Simulation summary

formula; symmetry; case; theory; remark; electron affinity χ [eV]
Al4TeSeS2; -; sheet; SCAN; doubtful; 3.88
LiInTe2 (lithium indium ditelluride); P3m1; (11-20)-oriented surface, 6.8 Å film; PBE+D3(BJ); -; 4.14
Cd2SeTe (11-20); P3m1; 6.7 Å film; HSE06@PBE; -; 3.70
W2Se3Te; Pmc21; sheet, 1 layer; PBE+D3(BJ); doubtful; 3.68